Simulation summary

When γ′-Co4N (110) (terminated by half a plane of Co2N over 2 Co) is calculated with r2SCAN meta-GGA, the surface energy is 2.06 J/m2.

We ran r2SCAN meta-GGA on PtSbS (100) [P213] (terminated by SbS over Pt) and found that its surface energy is 0.37 J/m2.

When Ni2Pt3Zn (001) [P4/mmm] (terminated by half a plane of Zn over Pt) is calculated with r2SCAN meta-GGA, the surface energy is 1.84 J/m2.

We ran r2SCAN meta-GGA on γ-CuMoO4 (001) (terminated by O over O, Cu, O, O, Mo, Cu, O, O, Mo, 2 O, O and O) and found that its surface energy is 0.48 J/m2.

We ran r2SCAN meta-GGA on Ca2Mg2As3 (100) [C2/m] (terminated by Ca over As) and found that its surface energy is 0.69 J/m2.

When the (130) surface of BiCd2O2(AsO4) [Cmc21] (ending in CdO over O) is calculated with r2SCAN meta-GGA, the surface energy is 0.55 J/m2.

We ran r2SCAN+rVV10 on Sn(SCN)F (011) [Pnma] (terminated by S over C) and found that its surface energy is 0.23 J/m2.

We ran r2SCAN meta-GGA on CsAgF3 (101) [I4/mcm] (terminated by half a plane of F over half a plane of Ag, half a plane of F and CsF) and found that its surface energy is 0.48 J/m2.

We ran r2SCAN meta-GGA on Pd2ZrGa (110) [Fm-3m] (terminated by Pd2ZrGa over Pd2ZrGa) and found that its surface energy is 1.44 J/m2.

We ran r2SCAN meta-GGA on SrSi2O5 (112) [Cmce] (terminated by half a plane of O over SiO2) and found that its surface energy is 0.63 J/m2.

We ran r2SCAN meta-GGA on the (151) surface of La3Sn7 [Cmmm] (ending in LaSn over 2 Sn, LaSn and 2 Sn) and found that its surface energy is 0.65 J/m2.

We ran r2SCAN meta-GGA on the (001) surface of Pb2UTeO8 [P21/c] (ending in O over Pb) and found that its surface energy is 0.64 J/m2.

We ran r2SCAN meta-GGA on CrB-type LaGa (010) (terminated by La over Ga) and found that its surface energy is 0.55 J/m2.

When B2 YCd (111) [Pm-3m] (terminated by half a plane of Cd over Y) is calculated with r2SCAN meta-GGA, the surface energy is 1.20 J/m2.

When SrRhTeO6 (10-10) [P-31c] (terminated by Te (out of RhTe) over half a plane of O, half a plane of O, Rh (out of RhTe) and Sr2O4) is calculated with r2SCAN meta-GGA, the surface energy is 1.13 J/m2.

We ran r2SCAN+rVV10 on Y2Se3 (010) [Fddd] (terminated by Y2Se3 over Y2Se3) and found that its surface energy is 0.61 J/m2.

We ran r2SCAN+rVV10 on ScAsS3 (001) [Pnma] (terminated by S over As) and found that its surface energy is 0.18 J/m2.

We ran r2SCAN meta-GGA on LaCo2As2 (001) [I4/mmm] (terminated by half a plane of La over As) and found that its surface energy is 1.00 J/m2.

We ran r2SCAN meta-GGA on the (111) surface of Mg3MnNi2 [Fd-3m] (ending in half a plane of Mn over 3 Mg) and found that its surface energy is 1.18 J/m2.

When the (130) surface of Ti3AlO [Cmcm] (ending in Al over 3 Ti) is calculated with r2SCAN meta-GGA, the surface energy is 1.81 J/m2.

We ran r2SCAN meta-GGA on the (20-1) surface of Ba2Nb6O15(TeO3)2 [C2/m] (ending in half a plane of O over 3 O) and found that its surface energy is 0.68 J/m2.

We ran r2SCAN+U on BaCrP2O7 (010) [P-1] (terminated by 2 O over Cr) and found that its surface energy is 0.25 J/m2.

When NiIrO4 (100) [I41md] (terminated by O over NiIrO2) is calculated with r2SCAN meta-GGA, the surface energy is 1.32 J/m2.

When the (110) surface of Ag3PS4 [Pmn21] (ending in Ag over AgS2) is calculated with r2SCAN meta-GGA, the surface energy is 0.20 J/m2.

When NbS4 (010) [C2/c] (terminated by S over 2 S) is calculated with r2SCAN+rVV10, the surface energy is 0.16 J/m2.

When the (110) facet of mitscherlichite (K2CuCl4·2H2O) (terminated by half a plane of K over Cl) is calculated with r2SCAN meta-GGA, the surface energy is 0.22 J/m2.

When Ba2RuH6 (331) [Fm-3m] (terminated by 2 H over BaH) is calculated with r2SCAN meta-GGA, the surface energy is 0.59 J/m2.

We ran r2SCAN meta-GGA on BaPd4B (001) [Pnma] (terminated by Pd over Ba) and found that its surface energy is 0.99 J/m2.

We ran r2SCAN meta-GGA on spinel MgRh2O4 (111) (terminated by half a plane of Rh over Mg) and found that its surface energy is 1.97 J/m2.

When Ca2Ga2O5 (010) [Ima2] (terminated by half a plane of O over O) is calculated with r2SCAN meta-GGA, the surface energy is 1.36 J/m2.

When Sr5Mo2N7 (001) [P-1] (terminated by Mo over N) is calculated with r2SCAN meta-GGA, the surface energy is 1.26 J/m2.

When the (100) surface of LaGe [Cmcm] (ending in LaGe over LaGe) is calculated with r2SCAN meta-GGA, the surface energy is 1.32 J/m2.